formula & case & method & remark & quadrupole coupling C_Q of ⁷¹Ga [MHz] & field-gradient asymmetry η \\
\hline
glassy InGaZnO4 & Ga atom (bonded to 6 O; 3.54 Å from the defect) at an O vacancy holding one H (charge -1; as H on metal; the missing O was bonded to 1 In, 1 Ga and 1 Zn; nearest metals In at 1.5 Å, Ga at 1.6 Å, Ga at 2.6 Å, Ga at 3.5 Å and Ga at 3.6 Å) & r2SCAN & such values missed their lab check; a learned potential made the glass; the structure isn't a minimum in HSE06; metals trap two of the electrons, and in HSE06 such forms are almost never as stable as charge +1 & 6.8 & 0.55 \\